Calculated properties

CBrN (No. 160) was studied in r2SCAN+D3(BJ)+SOC, where its hole effective mass (harmonic mean over directions) equals 1.700 m_0.
Within HLE17, a nanosheet of InCl$_3$ (cell parameters taken from InBr$_3$) (remark: doubtful) is found to have a hole effective mass (harmonic mean over directions) of 7.776 m_0.
Within r²SCAN, BiSO (I4/mmm) is found to have a hole effective mass (harmonic mean over directions) of 0.340 m_0.
Within r²SCAN, Mg$_3$ZnO$_4$ (No. 65) (cell parameters taken from Mg$_3$MnO$_4$) (remark: doubtful) is found to have a hole effective mass (harmonic mean over directions) of 1.665 m_0.
CO2 (Pnma) was studied in MVS, where its hole effective mass (harmonic mean over directions) equals 3.711 m_0.
Sn5Se2I6 (C2/m) (on the lattice of Pb5Se2I6) was studied in r2SCAN+rVV10, where its hole effective mass (harmonic mean over directions) equals 0.885 m_0.
Within TPSS, AgAlSe$_2$O$_8$ (No. 12) (pressurized to 2 GPa) (remark: doubtful) is found to have a hole effective mass (harmonic mean over directions) of 5.165 m_0.
Within r²SCAN, NaSbO$_3$ (No. 63) (under uniaxial strain of -2% in the [010] direction) is found to have a hole effective mass (harmonic mean over directions) of 1.391 m_0, a strain energy per atom of 4.507 meV/atom and a uniaxial tensile stress (negative in compression) of -6.253 GPa.
Within GGA-PBEsol, Pb$_2$Mg$_2$SSe$_3$ (No. 99) is found to have a hole effective mass (harmonic mean over directions) of 0.325 m_0.
C$_{17}$H$_{22}$B$_{10}$ (No. 2) was studied in rVV10 (remark: doubtful), where its hole effective mass (harmonic mean over directions) equals 4.850 m_0.
C10H10F6BrN2P (C2/m) was studied in rVV10 (remark: doubtful), where its hole effective mass (harmonic mean over directions) equals 2.247 m_0.
Within AM05, Pb$_3$GeO$_5$ (No. 215) (remark: doubtful) is found to have a hole effective mass (harmonic mean over directions) of 0.750 m_0.
Ba3SrNb2O9 (P-3m1) was studied in MS-PBEl (remark: doubtful), where its hole effective mass (harmonic mean over directions) equals 1.849 m_0.
wurtzite MgTe (P63mc) (-4.5% uniaxial strain along [11-20], other dimensions held) was studied in GGA-PBEsol, where its hole effective mass (harmonic mean over directions) equals 0.480 m_0, its strain energy per atom equals 11.73 meV/atom and its uniaxial tensile stress (negative in compression) equals -2.540 GPa.
MgZn3Cd2S2Se4 (Cm) was studied in GGA-PBEsol, where its hole effective mass (harmonic mean over directions) equals 0.306 m_0.
SnBr2 (Pnma) (+3% uniaxial strain along [001]) was studied in MS1, where its hole effective mass (harmonic mean over directions) equals 1.558 m_0.
Within rVV10, Xe (No. 225) (remark: doubtful) is found to have a hole effective mass (harmonic mean over directions) of 1.157 m_0.
Within LAK, Cd$_4$SiGe$_3$N$_8$ (No. 81) is found to have a hole effective mass (harmonic mean over directions) of 1.217 m_0.
FrLiHgTe$_2$ (No. 119) was studied in r²SCAN, where its hole effective mass (harmonic mean over directions) equals 0.371 m_0 and its median energy of optical transitions equals 4.467 eV.
Sr2ZrSnO6 (Fm-3m) was studied in LDA+U (remark: doubtful), where its hole effective mass (harmonic mean over directions) equals 1.158 m_0.
Within GLLB-SC, CaZn$_2$O$_3$ (No. 156) (pressurized to 12 GPa) (remark: doubtful) is found to have a hole effective mass (harmonic mean over directions) of 1.265 m_0.
SrPdSb$_2$O$_6$ (No. 146) (cell parameters taken from SrPdBi$_2$O$_6$) was studied in LDA (remark: doubtful), where its hole effective mass (harmonic mean over directions) equals 4.407 m_0.
In$_2$ScAl$_2$N$_5$ (No. 119) was studied in r²SCAN, where its hole effective mass (harmonic mean over directions) equals 0.892 m_0.
Within r²SCAN, In$_7$Te$_{10}$ (No. 155) (pressurized to 6 GPa) is found to have a hole effective mass (harmonic mean over directions) of 1.282 m_0.
Within rev-vdW-DF2, SnO (No. 31) (shear strain of +2.25% between the [100] and [001] directions) is found to have a hole effective mass (harmonic mean over directions) of 0.885 m_0, a strain energy per atom of 0.759 meV/atom and a shear component of the stress tensor of 0.526 GPa.
Within PBEsol+D3(BJ), Na$_9$NTe$_3$ (No. 221) (remark: doubtful) is found to have a hole effective mass (harmonic mean over directions) of 1.409 m_0.
Within GGA-PBEsol, Rb$_4$CuAu$_3$O$_8$ (No. 8) (pressurized to 1 GPa) (remark: doubtful) is found to have a hole effective mass (harmonic mean over directions) of 2.148 m_0.
Within r²SCAN, B1 AlN (under uniaxial strain of -3% in the [110] direction, other dimensions fixed) is found to have a hole effective mass (harmonic mean over directions) of 0.613 m_0, a strain energy per atom of 16.81 meV/atom and a uniaxial tensile stress (negative in compression) of -22.16 GPa.
Within r2SCAN+rVV10, CaPbCl$_4$ (No. 12) (remark: doubtful) is found to have a hole effective mass (harmonic mean over directions) of 0.948 m_0.
Within r2SCAN+D3(BJ), P$_8$Se$_{11}$S (No. 1) (remark: doubtful) is found to have a hole effective mass (harmonic mean over directions) of 1.533 m_0.
Cd$_2$TeSO$_8$ (No. 115) (pressurized to 0.5 GPa) was studied in GGA-PBEsol (remark: doubtful: the cell may not be fully relaxed), where its hole effective mass (harmonic mean over directions) equals 5.279 m_0.
NaBrF$_2$ (No. 166) was studied in SOGGA, where its hole effective mass (harmonic mean over directions) equals 1.294 m_0.